Calculated properties

Calculations on HfSc$_{3}$Ir$_{2}$ (space group Fmm2, #42) with HSEsol yield a theoretical band gap E$_{g}$ of 0.00 eV. Calculations on Ag2ZnPbTe4 (space group I-42m) (at 1 GPa) with TM yield a density of states within about 0.2 eV of the Fermi energy of 0.323 states/eV per atom.